Computed values

Crystal & Space group & System & Theory & Remark & Isotropic ³¹P hyperfine coupling a [MHz] & Axial ³¹P hyperfine coupling b (A∥ = a + 2b) [MHz] \\
\hline
zinc-blende InP & F-43m & C on P's site next to Cd on In's site, charge -1, spin 1/2, about C3v symmetry, nucleus: P with 3 In at 2.53 to 2.55 Å and 1 Cd at 2.56 Å, 4.3 Å from the atom with the most spin, mean of 3 alike & PBEsol on HSE06 geometries & the isotropic part lacks core polarization; in a test radical the isotropic part was over 25% off the all-electron value & 8.91 & 10.2 \\
zinc-blende GaP & F-43m & Cr on Ga's site, charge -2, spin 5/2, about Td symmetry, nucleus: P with 4 Ga at 2.35 to 2.36 Å, 9.74 Å from the atom with the most spin, mean of 12 alike & r²SCAN on HSE06 geometries & the isotropic part lacks core polarization & 2.21 & 0.10 \\